DFT results

Q: What does revPBE0 give for CaTiPb2O6 (F-43m) (cell parameters taken from SrTiPb2O6)?
A: The theoretical band gap is 4.17 eV.

Q: What does r²SCAN give for TiPd2Ag4 (C2/m) (under uniaxial strain of -0.5% in the [010] direction)?
A: The volume is 16.3 Å³ per atom.

Q: What does PBEsol+DMFT give for Mn3Ag5 (P2/m)?
A: The theoretical band gap is 0.00 eV.

Task: estimate the rigid-ion Morse (force field) result for Ba3ScAlO6 (Cmmm).
Answer: highest zone-centre vibration of the computed cell 732.8 cm⁻¹ and energy relative to the Cmcm order 1.824 meV/atom

Task: estimate the GGA-PBEsol result for In2B4PSb5 (P3m1) (under biaxial strain of +1.5% in the (0001) plane, other dimensions fixed).
Answer: density of states within about 0.4 eV of the Fermi level 0.344 states/eV per atom

Task: estimate the r²SCAN result for Hf3Zr2N4 (C2/m) (-2.4% (001) biaxial strain).
Answer: lattice constant a 10.34 Å, lattice constant b 3.122 Å, lattice constant c 8.005 Å, density 11.28 g/cm³, mean distance to the nearest neighbour 2.200 Å and shortest distance from N to its first shell of neighbours 2.179 Å

Task: estimate the HSE result for LaCu2BiO2Te2 (Cmm2).
Answer: theoretical band gap 1.24 eV

Task: estimate the HSE result for Na2InBiI6 (R3) (under biaxial strain of +1% in the (0001) plane, other dimensions fixed).
Answer: theoretical band gap 2.32 eV

Task: estimate the PET-OMAD-S (machine-learned potential) result for copper niobium sulfide (I-42m).
Answer: bulk modulus 92 GPa

Q: What does r²SCAN give for Cu2Co2In3Sn (Pmm2) (cell parameters taken from Cu2Au2In3Sn)?
A: The mean distance to the nearest neighbour is 2.655 Å.

Q: What does MACE-MPA-0 (machine-learned potential) give for Ge7S5SeTe (R3m)?
A: The formation energy is -0.18 eV per atom.

Task: estimate the r²SCAN result for In3AuAl2Sb6 (Pmm2) (cell parameters taken from In3GaAl2Sb6).
Answer: mean distance to the nearest neighbour 2.715 Å and mean distance from the Au site to its 4 nearest neighbours 2.676 Å

Q: What does r2SCANh give for InAlAsSb (Pmc21)?
A: The theoretical band gap is 1.10 eV.

Q: What does GLLB-SC give for Si3C4 (C2/m) (under +3% shear between [100] and [010])?
A: The theoretical smallest direct gap is 2.006 eV.

Task: estimate the PBE0 result for ordered Cs1.5Na1.5Sb (P3m1).
Answer: theoretical smallest direct gap 1.222 eV

Q: What does r²SCAN give for EuPtAl2 (R-3m)?
A: The lowest optical phonon at the zone centre (negative if imaginary) is 70.50 cm⁻¹.

Task: estimate the GGA-PBEsol result for Fe4Pd4Ni5 (I4/m).
Answer: density of states within about 0.4 eV of the Fermi level 0.843 states/eV per atom, spin polarisation near the Fermi level -61.22 % and largest spin moment on one atom 2.962 μB

Task: estimate the HSE result for La4MoSbSe2 (P2/m).
Answer: theoretical band gap 0.00 eV

Task: estimate the WC result for Ca2Cu2ZnO2S2 (I4/mmm).
Answer: theoretical band gap 0.93 eV

Q: What does DFT-LDA give for Zn2PtO4 (Cmmm)?
A: The theoretical band gap is 1.11 eV.

Q: What does r²SCAN give for distorted 1T-niobium(IV) telluride?
A: The shortest distance from Te to its first shell of neighbours is 2.675 Å and the longest distance from Te to its first shell of neighbours is 2.932 Å.

Task: estimate the PBEsol+SOC result for RePtSe2Te2 (P-3m1) (remark: doubtful: the run may have ended in a false, metastable or unconverged electronic or spin state).
Answer: net magnetic moment 0.11 μB per atom

Task: estimate the GGA-PBEsol result for Mg2Hf2Nb (I4/mmm).
Answer: formation energy 0.09 eV per atom

Task: estimate the HSE result for ordered Cd0.8Mg0.2O (I4/m).
Answer: theoretical smallest direct gap 2.546 eV

Q: What does rev-vdW-DF2 give for AlSBr (P21/m)?
A: The volume is 26.5 Å³ per atom.

Q: What does HISS+SOC give for VWB4 (Pmmm)?
A: The theoretical band gap is 0.00 eV.

Q: What does r²SCAN give for ZrTi2Nb6 (C2/m)?
A: The volume is 18.3 Å³ per atom.

Q: What does N12 give for MnCo4Pt (P2/m) (remark: doubtful: it includes the strain energy of another functional's geometry)?
A: The formation energy is 0.03 eV per atom.

Q: What does r²SCAN give for Sc2Pt11AuIn2 (I4/mmm)?
A: The density of states within about 0.4 eV of the Fermi level is 0.514 states/eV per atom.

Task: estimate the MACE-MPA-0 (machine-learned potential) result for MoCo7 (P-6m2).
Answer: elastic constant C44 83.58 GPa, Poisson's ratio (Hill average) 0.294, longitudinal speed of sound in a polycrystal 6.053 km/s, transverse speed of sound in a polycrystal 3.271 km/s and elastic Debye temperature 484.0 K

Task: estimate the r²SCAN result for MnPt2Sn (Fm-3m) (remark: doubtful: the cell is unstable against strain in DFT).
Answer: elastic constant C11 155.6 GPa, elastic constant C12 177.9 GPa and elastic constant C44 63.11 GPa

Q: What does HSE03 give for CdAuSb (P63mc) (cell parameters taken from MgAuSb)?
A: The density of states within about 0.2 eV of the Fermi level is 0.278 states/eV per atom.